formula  symmetry  theory  result
tetragonal Ir (iridium)  #136  DFT (r2SCAN)  Ir–Ir nearest-neighbor distance 2.65 Å
ZnFeP2O7  P-1  r2SCAN+U  electron DOS mass mde 0.71 m₀; conduction-band effective DOS at 300 K 1.5e+19 cm⁻³; spacing of the two lowest conduction bands in the spin channel of the CBM 0.16 eV; mdh* 31 m₀; effective DOS Nv (T = 300 K) 4.3e+21 cm⁻³; energy separation to the next valence band of the same spin 0.01 eV
orthorhombic AgLaSrTe3  #62  r2SCAN+rVV10  electric field gradient (EFG) Vzz at lanthanum nuclei 2.02 ×10²¹ V/m²; EFG asymmetry parameter η at the La site 0.09; La quadrupolar coupling magnitude 10.1 MHz; position of the highest-frequency peak in the lanthanum NQR spectrum 2.16 MHz
Pt2FeAl  I4/mmm  DFT (r2SCAN)  computed energy gap including spin-orbit interaction 0.00 eV
trigonal VCrInCl6  #149  r2SCAN+U+rVV10  effective DOS Nv (T = 300 K) 6.7e+19 cm⁻³; energy separation to the next valence band of the same spin 0.16 eV; ΔE to VB top of opposite spin 0.74 eV
tetragonal Ga2Sc2Y  #127  DFT (r2SCAN)  average spin moment per Y atom including induced moments 0.14 Bohr magnetons
triclinic V2CrO6  #2  r2SCAN+U  mean atoms-in-molecules (AIM) charge on Cr 1.95 e; mean atoms-in-molecules (AIM) charge on V 2.23 e; mean atoms-in-molecules (AIM) charge on O -1.07 e
trigonal CaAg2Rb3Cl9  #164  r2SCAN+rVV10  average volume per atom 27.3 Å³/atom
monoclinic ZrSc2Sr3As6  #12  r2SCAN+rVV10  real permittivity ε′ at 633 nm 3.7; dielectric loss factor ε″ at 633 nm wavelength 9.5
TbCd  Pm-3m  DFT (r2SCAN)  λ at the reflectance dip 400 nm; dip reflectance 43 %
rhombohedral Sn4Pt2Ir  #166  DFT (r2SCAN)  density of states at the Fermi level with spin-orbit coupling 0.33 per eV per atom
tetragonal CuCs2Cl7  #139  r2SCAN+rVV10  average volume per atom 28.4 Å³/atom